Simulation summary

r²SCAN gives Pt3AgB (P-6m2, no. 187) a CIE 1976 lightness of 81, an a* coordinate in CIELAB color space of 0.00, a CIELAB yellow-blue coordinate b* of 10 and a C* of 10.
r²SCAN gives Hf3TaAl8 (R3m, no. 160) a V_zz at the Ta nucleus of -0.25 ×10²¹ V/m², an EFG asymmetry parameter η at the Ta site of 0.00, a Ta quadrupolar coupling magnitude of 19.3 MHz and a max. NQR freq. (Ta) of 4.13 MHz.
r²SCAN gives LiTlNd2Mo4O16 (C2/c, no. 15) a density of states effective mass for electrons of 8.5 mₑ, a N_c at room temperature of 6.2e+20 cm⁻³, a gap to the next-higher conduction band of 0.00 eV, a hole mass of 4.0 mₑ, a density-of-states mass m_d* for holes of 6.5 mₑ and a hole effective density of states (Nv) at room temperature of 4.1e+20 cm⁻³.
r²SCAN predicts that SmRuGe (Pnma, no. 62) has an interband ε_2 at 3 eV of 15 and an interband ε_2 at 5 eV of 10.
r2SCAN+rVV10 gives CaLa2BiN (P4/mmm, no. 123) a volume-specific absorption cross-section σ_abs/V of a small sphere in H₂O (400–700 nm) of 13 μm²/μm³ and a volume-specific absorption cross-section σ_abs/V of a small sphere in H₂O (700–1350 nm) of 17 μm²/μm³.
HSE gives Rb2NaAgF6 (Fm-3m, no. 225) a calculated direct band gap of 2.89 eV.
r2SCAN+U+rVV10 predicts that NH4V(HPO3)2 (Cmc21, no. 36) has a V quadrupolar coupling magnitude of 9.10 MHz and a max. NQR freq. (V) of 1.87 MHz.
r²SCAN predicts that K2Al2O3F2 (C2/m) has a single-crystal elastic constant C44 of 17.3 GPa, a single-crystal elastic constant C55 of 24.3 GPa, a single-crystal elastic constant C66 of 15.1 GPa, a single-crystal elastic constant C15 of 3.6 GPa, a single-crystal elastic constant C25 of 0.2 GPa and a single-crystal elastic constant C35 of -0.9 GPa.